With DFT-r2SCAN, we obtain for tetragonal GeP [I4mm] a resistivity at 300 K of 6.4 μΩ cm. With PBEsol+SOC, we obtain for TaW [Imma] a resistivity at 300 K of 7.4 μΩ cm. Calculations on Zr2Ir [I4/mcm] with PBEsol+SOC yield a resistivity at 300 K of 180.0 μΩ cm. Calculations on Ti2CdC MAX phase with DFT-r2SCAN yield a resistivity at 300 K of 16.0 μΩ cm. With DFT-r2SCAN, we obtain for Zr2InN [P63/mmc] a resistivity at 300 K of 31.0 μΩ cm. With DFT-r2SCAN, we obtain for ScZrAl4 [F-43m] a resistivity at 300 K of 17.0 μΩ cm. With DFT-r2SCAN, we obtain for La5B2N6 [C2/m] a resistivity at 300 K of 57.0 μΩ cm. Calculations on ZrTiSbP [P63mc] with PBEsol+SOC yield a resistivity at 300 K of 34.0 μΩ cm.